First-principles data

formula & symmetry & system & method & photoluminescence linewidth at room temperature for recombination of a valence-band hole with the defect in charge state 0 [eV] \\
\hline
Hf3ZrO8 & P1 & F on O's site, site 1a at 0.34 0.64 0.6 & r2SCAN with HSE06 band edges & 0.62 \\